(101)-oriented α-cristobalite SiO₂ with a single-silanol surface concentration of 4.9 × 10¹⁴ cm⁻², O atom (in C7H12HfNO2; bonded to H, O and Hf; donating an H bond to O) of the adsorbed product of the step O-Hf(C5H5)(NMe2)2* + H2O2 → O-Hf(C5H5)(NMe2)(OOH)* + HNMe2 (earlier: HfCp(NMe2)3 binds at O-H and loses NMe2 as HNMe2), θ = 0.61 nm⁻² by r2SCAN on r2SCAN+rVV10 geometries (remark: the product may have lower forms; less sure, as electrons probably drifted into a level that the hole pulls down) -> Bader charge of O with the core hole (hole charge included) -0.48 e, screening electrons gained by the adsorbate with the core hole (Bader count, which overstates charge transfer) 0.11